MACE-MPA-0 (machine-learned potential) predicts that tetragonal Al2 Pb1 Pt1 Sr1 (I4mm, no. 107) has an elastic stiffness constant C$_{44}$ of 23.77 GPa, a ν (Hill average) of 0.353, a v$_{L}$ (polycrystal) of 3.127 km s⁻¹, a speed of sound (shear waves, polycrystal) of 1.489 km s⁻¹ and a Debye temperature Θ$_{D}$ from the average sound velocity of 173.9 K.

PET-OMAD-S (machine-learned potential) gives hexagonal In1 Zn6 Zr2 (P6/mmm, no. 191) an elastic stiffness constant C$_{44}$ of 39.27 GPa, a ν (Hill average) of 0.318, a v$_{L}$ (polycrystal) of 4.223 km s⁻¹, a speed of sound (shear waves, polycrystal) of 2.183 km s⁻¹ and a Debye temperature Θ$_{D}$ from the average sound velocity of 284.0 K.

SevenNet-0 (machine-learned potential) gives ScCa2BiO6 (R3) an elastic stiffness constant C$_{44}$ of 59.97 GPa, a ν (Hill average) of 0.296, a v$_{L}$ (polycrystal) of 6.100 km s⁻¹, a speed of sound (shear waves, polycrystal) of 3.281 km s⁻¹ and a Debye temperature Θ$_{D}$ from the average sound velocity of 455.0 K.

PET-OMAD-S (machine-learned potential) gives tetragonal Cu3 Nb1 (P4/mmm, no. 123) an elastic stiffness constant C$_{44}$ of 99.65 GPa, a ν (Hill average) of 0.342, a v$_{L}$ (polycrystal) of 4.939 km s⁻¹, a speed of sound (shear waves, polycrystal) of 2.422 km s⁻¹ and a Debye temperature Θ$_{D}$ from the average sound velocity of 344.7 K.